a-Si3N4 with 4.3 NH2/nm² and 4.3 NH/nm², surface N atom (bonded to H and Si, and to C of the adsorbate; 0.3 Å below the adsorbate-free surface's top heavy atom) beside reacted RuCpEt(CO)2 (inserted into a surface Si-N bond), adsorption density 0.86 nm⁻²
functional: PBEsol ΔSCF on r²SCAN+rVV10 geometries
remark: its lab check passed, but had no case like this; one small patch, and a learned potential made the glass; the surface is metastable, as it has a lower form; other products may be lower
N 1s XPS peak position on a binding-energy scale zeroed at the adsorbate-free surface's vacuum level and calibrated with one measured line: 402.61 eV
N 1s chemical shift referenced to the substrate's own N 1s line: 1.45 eV

pristine AlN(10-10), surface N atom (bonded to H and 3 Al; level with the adsorbate-free surface's top heavy atom) beside reacted HF (split into F (on Al) and H (on N)), adsorption density 1.08 nm⁻²
functional: r²SCAN ΔSCF on r²SCAN+rVV10 geometries
remark: its lab check passed, but had no case like this; other products may be lower
N 1s XPS peak position on a binding-energy scale zeroed at the adsorbate-free surface's vacuum level and calibrated with one measured line: 402.30 eV
N 1s chemical shift referenced to the substrate's own N 1s line: 1.19 eV
N 1s core-level shift excluding final-state screening, relative to the same line of the substrate: 0.36 eV
relaxation contribution to the N 1s chemical shift with respect to the substrate peak: 0.83 eV

clean Rh(111) surface, N atom (bonded to 3 F, and to Rh of the surface) of intact adsorbed NF3, adsorption density 1.01 nm⁻²
functional: RPBE ΔSCF on r²SCAN+rVV10 geometries
remark: its lab check passed, but had no case like this; at best metastable, as a reacted form is lower
N 1s XPS peak position on a Fermi-referenced binding-energy scale calibrated with one measured line: 404.40 eV

α-cristobalite SiO2(101) with 4.9 single silanols per nm², N atom (in C10H31N5Ta; bonded to 2 C and Ta; one of 4 alike) of reacted Ta(NMe2)5 (turned into C10H31N5Ta (with H from the slab, on O)), coverage 0.61 per nm²
functional: HSE06 ΔSCF on r²SCAN+rVV10 geometries
remark: its lab check passed, but had no case like this; other products may be lower
N 1s XPS peak position on a binding-energy scale zeroed at the adsorbate-free surface's vacuum level and calibrated with one measured line: 403.27 eV

Ru(0001), with a quarter layer of O in hcp hollows (2×2), N atom (bonded to 2 C and Hf, and to Ru of the surface) of intact adsorbed HfCp(NMe2)3, coverage 0.99 per nm²
functional: PBEsol ΔSCF on r²SCAN+rVV10 geometries
remark: its lab check passed, but had no case like this
N 1s XPS peak position on a Fermi-referenced binding-energy scale calibrated with one measured line: 398.22 eV

TiN(111)/monoclinic HfO2(001)/TiN(111) capacitor, mean line of the regular N atoms inside the electrode in a stack
functional: PBEsol ΔSCF on r²SCAN geometries
remark: one small model of the interface
Fermi-level-referenced N 1s binding energy (calibrated with one measured line): 397.33 eV

OH-terminated amorphous HfO2 (6.7 OH nm⁻²), N atom (bonded to 2 C and Si, and to Hf of the surface) of intact adsorbed trimethyl(pyrrolidino)silane, adsorption density 0.84 nm⁻²
functional: PBEsol ΔSCF on r²SCAN+rVV10 geometries
remark: its lab check passed, but had no case like this; one small patch, and a learned potential made the glass
N 1s XPS peak position on a binding-energy scale zeroed at the adsorbate-free surface's vacuum level and calibrated with one measured line: 403.32 eV

bare amorphous InGaZnO4, N atom (in C2H6N; bonded to 2 C, and to Ga of the surface) of reacted ZrCp(NMe2)3 (split into C9H17N2Zr (on O and Zn) and C2H6N (on Ga)), coverage 0.86 per nm²
functional: PBEsol ΔSCF on r²SCAN+rVV10 geometries
remark: its lab check passed, but had no case like this; one small patch, and a learned potential made the glass; other products may be lower
N 1s XPS peak position on a binding-energy scale zeroed at the adsorbate-free surface's vacuum level and calibrated with one measured line: 403.88 eV

gaseous hexamethyldisilazane (SiMe3(NHSiMe3)), N atom (bonded to H and 2 Si), isolated gas-phase molecule
functional: RPBE ΔSCF on r²SCAN+rVV10 geometries
N 1s core-electron binding energy (CEBE) relative to vacuum after calibration to a single measured line: 403.02 eV
N 1s binding energy shift relative to N bonded to 3 H in gas-phase NH3: -2.50 eV

clean Ir(111) surface, N atom (in C2H6NSi; bonded to 2 C and Si) of reacted SiH3(NMe2) (split into C2H6NSi (on Ir) and 3 × H (on Ir)), adsorption density 0.98 nm⁻²
functional: PBEsol ΔSCF on r²SCAN+rVV10 geometries
remark: its lab check passed, but had no case like this; other products may be lower
N 1s XPS peak position on a Fermi-referenced binding-energy scale calibrated with one measured line: 398.74 eV

bare GaN(10-10), N atom (in C6H18HfN3; bonded to 2 C and Hf) of the adsorbed product of the step Hf(NMe2)4 → Hf(NMe2)3* + NMe2*, coverage 1.01 per nm²
functional: PBEsol ΔSCF on r²SCAN+rVV10 geometries
remark: its lab check passed, but had no case like this; the product may have lower forms
N 1s XPS peak position on a binding-energy scale zeroed at the adsorbate-free surface's vacuum level and calibrated with one measured line: 403.48 eV
N 1s chemical shift referenced to the substrate's own N 1s line: 1.40 eV

Si(100)-2×1 surface saturated with H–Si–Si–NH2 dimers, all oriented the same way within a row, surface N atom (bonded to 2 H and Si, and to Mo of the adsorbate; 0.1 Å below the adsorbate-free surface's top heavy atom; N-Si 1.80 Å, N-adsorbate Mo 2.35 Å) beside intact adsorbed MoO2Cl2, adsorption density 0.85 nm⁻²
functional: r²SCAN ΔSCF on r²SCAN+rVV10 geometries
remark: its lab check passed, but had no case like this; at best metastable, as a reacted form is lower
N 1s XPS peak position on a binding-energy scale zeroed at the adsorbate-free surface's vacuum level and calibrated with one measured line: 403.13 eV

hydroxylated monoclinic ZrO2(-111), with 4.5 bridging OH per nm², N atom (bonded to H and 2 Si, and to Zr of the surface; donating an H bond to O) of intact adsorbed SiMe3(NHSiMe3), coverage 0.75 per nm²
functional: HSE06 ΔSCF on r²SCAN+rVV10 geometries
remark: its lab check passed, but had no case like this; a bond of the surface opens
N 1s XPS peak position on a binding-energy scale zeroed at the adsorbate-free surface's vacuum level and calibrated with one measured line: 402.81 eV

gaseous ethylenediamine, N atom (bonded to 2 H and C; N-C 1.47 Å), isolated gas-phase molecule
functional: HSE06 ΔSCF on r²SCAN+rVV10 geometries
N 1s core-electron binding energy (CEBE) relative to vacuum after calibration to a single measured line: 404.98 eV
N 1s binding energy shift relative to N bonded to 3 H in gas-phase NH3: -0.54 eV

bare Mo(110), N atom (bonded to H, C and N, and to Mo of the surface) of intact adsorbed benzotriazole, coverage 0.89 per nm²
functional: RPBE ΔSCF on r²SCAN+rVV10 geometries
remark: its lab check passed, but had no case like this
N 1s XPS peak position on a Fermi-referenced binding-energy scale calibrated with one measured line: 400.54 eV

amorphous Al2O3 between TiN(001) electrodes with 5.2 more O per nm², N atom (bonded to 6 Ti at 2.07 to 2.42 Å; 2.2 Å into the electrode from the electrode's outer plane) in a stack
functional: PBEsol ΔSCF on r²SCAN geometries
remark: atoms' shifts narrowly missed their lab check; one small model of the interface; the stack has a lower, rebuilt form
Fermi-level-referenced N 1s binding energy (calibrated with one measured line): 397.15 eV
relative N 1s binding energy (mean line inside the electrode set to zero): -0.35 eV
initial-state N 1s CLS (vs. electrode interior average): -0.25 eV
N 1s BE shift due to final-state effects, relative to the mean BE inside the electrode: -0.10 eV